Computed values

Calculations on a Ga atom (bonded to 4 O; 2.99 Å from the defect) at an O vacancy holding two H (charge 0; as two H on metals; the missing O was bonded to 2 In and 1 Ga; nearest metals Ga at 1.9 Å, In at 2.0 Å, In at 2.5 Å, Zn at 3.1 Å and Ga at 3.4 Å) in InGaZnO4 quenched into the amorphous state at 3 K ps⁻¹ with r²SCAN (remark: such values missed their lab check; a learned potential made the glass) yield a nuclear quadrupole coupling constant C_Q of ⁷¹Ga of 12.6 MHz and an electric field gradient asymmetry parameter of 0.58.